Computed values

zinc at the Σ11 (113)[11̄0] symmetric tilt boundary of body-centered cubic Mo, on the Mo site under the strongest compression, 1 solute/0.99 nm² / r²SCAN (remark: this method missed its lab check) / segregation energy from a substitutional site in bulk Mo (negative if bound): -0.72 eV